non-crystalline In–Ga–Zn oxide with [In]:[Ga]:[Zn] = 1:2:1, O atom (neighbours Ga at 1.85 Å (which has 3 O), Ga at 1.91 Å (4 O), Ga at 2.04 Å (5 O); 2.05 Å from the defect) at an O vacancy holding one H (charge 0; as H on metal; the missing O was bonded to 2 Ga and 1 Zn; nearest metals Ga at 1.6 Å, Zn at 2.1 Å, Ga at 2.3 Å, Ga at 3.1 Å and Zn at 3.1 Å); r2SCAN (remark: a learned potential made the glass; this form is never the stable one in HSE06); site-projected s spin magnetisation (PAW sphere) 0.004 electrons; spin-up minus spin-down p occupancy of the atom's PAW sphere 0.042 electrons
amorphous Ga-Zn oxide (Ga:Zn = 2:1), Ga atom (neighbours O at 1.87, 1.87 and 1.87 Å; nearest metal Ga at 2.75 Å; 4.92 Å from the defect) with the most spin in its sphere at an O vacancy (charge +1; the missing O was bonded to 3 Ga; nearest metals Ga at 1.5 Å, Ga at 2.2 Å, Ga at 2.6 Å, Zn at 3.3 Å and Ga at 3.3 Å); r2SCAN (remark: a learned potential made the glass; this form is never the stable one in HSE06); site-projected s spin magnetisation (PAW sphere) 0.081 electrons; spin-up minus spin-down p occupancy of the atom's PAW sphere 0.095 electrons; spin-up minus spin-down d occupation in the atom's PAW sphere 0.011 electrons
amorphous oxide of Ga and Zn in the atomic ratio 5:1, H atom (neighbours Ga at 1.57 Å (which has 3 O), Ga at 2.08 Å (4 O); nearest O at 2.53 and 2.67 Å) at an O vacancy holding one H (charge 0; as H on metal; the missing O was bonded to 3 Ga; nearest metals Ga at 1.7 Å, Ga at 2.2 Å, Ga at 2.4 Å, Ga at 3.1 Å and Zn at 3.5 Å); r2SCAN (remark: a learned potential made the glass; this form is never the stable one in HSE06); site-projected s spin magnetisation (PAW sphere) 0.032 electrons
a-InGaZnO4 (low density, 5.53 g/cc), In atom (neighbours O at 2.12, 2.14, 2.16, 2.17 and 2.32 Å; nearest metal Zn at 3.07 Å; 5.14 Å from the defect) at an O vacancy holding one H (charge 0; as H on metal; the missing O was bonded to 4 In; nearest metals In at 2.1 Å, In at 2.2 Å, In at 2.6 Å, In at 2.7 Å and Ga at 3.6 Å); r2SCAN (remark: a learned potential made the glass; this form is never the stable one in HSE06); site-projected s spin magnetisation (PAW sphere) 0.000 electrons; spin-up minus spin-down p occupancy of the atom's PAW sphere 0.000 electrons; spin-up minus spin-down d occupation in the atom's PAW sphere 0.000 electrons
amorphous In-Ga oxide (In:Ga = 1:2), O atom (neighbours Ga at 1.83 Å (which has 4 O), Ga at 1.90 Å (3 O), Ga at 1.94 Å (5 O); 2.32 Å from the defect) at an O vacancy holding two H (charge +1; as H2; the missing O was bonded to 4 Ga; nearest metals Ga at 1.9 Å, Ga at 2.2 Å, Ga at 2.3 Å, Ga at 2.3 Å and Ga at 3.3 Å); LAK on r2SCAN geometries (remark: a learned potential made the glass; this form is never the stable one in HSE06); site-projected s spin magnetisation (PAW sphere) 0.004 electrons; spin-up minus spin-down p occupancy of the atom's PAW sphere 0.056 electrons
non-crystalline In–Ga–Zn oxide with [In]:[Ga]:[Zn] = 1:1:2, O atom (neighbours Zn at 1.99 Å (which has 5 O), In at 2.15 Å (6 O), In at 2.16 Å (5 O); 3.19 Å from the defect) at an O vacancy holding one H (charge 0; as H on metal; the missing O was bonded to 1 In, 1 Ga and 2 Zn; nearest metals In at 2.0 Å, In at 2.0 Å, Zn at 2.1 Å, Ga at 2.6 Å and Zn at 3.3 Å); LAK on r2SCAN geometries (remark: a learned potential made the glass; it may ionize in a larger cell; this form is never the stable one in HSE06); site-projected s spin magnetisation (PAW sphere) 0.005 electrons; spin-up minus spin-down p occupancy of the atom's PAW sphere 0.040 electrons
non-crystalline In–Ga–Zn oxide with [In]:[Ga]:[Zn] = 1:3:2, Ga atom (neighbours O at 1.81, 1.83 and 1.84 Å; nearest metal Ga at 2.77 Å; 1.84 Å from the defect) with the most spin in its sphere at an O vacancy (charge +1; the missing O was bonded to 1 In and 2 Ga; nearest metals Ga at 1.8 Å, Ga at 1.8 Å, In at 2.5 Å, Ga at 3.0 Å and Zn at 3.2 Å); r2SCAN (remark: a learned potential made the glass; this form is never the stable one in HSE06); site-projected s spin magnetisation (PAW sphere) 0.051 electrons; spin-up minus spin-down p occupancy of the atom's PAW sphere 0.091 electrons; spin-up minus spin-down d occupation in the atom's PAW sphere 0.016 electrons
non-crystalline In–Ga–Zn oxide with [In]:[Ga]:[Zn] = 3:2:1, O atom (neighbours Ga at 1.86 Å (which has 4 O), In at 2.12 Å (4 O), In at 2.44 Å (6 O), In at 2.49 Å (6 O); 2.95 Å from the defect) at an O vacancy (charge +1; the missing O was bonded to 3 In and 1 Ga; nearest metals Ga at 1.5 Å, In at 1.9 Å, In at 2.3 Å, In at 2.9 Å and Ga at 3.7 Å); HSE06 on r2SCAN geometries (remark: a learned potential made the glass; this form is never the stable one in HSE06); site-projected s spin magnetisation (PAW sphere) 0.005 electrons; spin-up minus spin-down p occupancy of the atom's PAW sphere 0.081 electrons